Calculated properties

Q: What does r²SCAN give for a Zn atom (bonded to 3 O; 3.98 Å from the defect) at an O vacancy (charge +2; the missing O was bonded to 1 In, 1 Ga and 1 Zn; nearest metals In at 2.3 Å, Zn at 2.4 Å, Ga at 2.7 Å, Zn at 2.9 Å and Zn at 3.5 Å) in low-density a-InGaZnO4 (ρ = 4.75 g/cm³) (remark: such values missed their lab check; a learned potential made the glass; includes a lasting rearrangement of the glass)?
A: The ⁶⁷Zn quadrupolar coupling constant C_Q is 56.4 MHz and the quadrupolar asymmetry parameter ηQ is 0.17.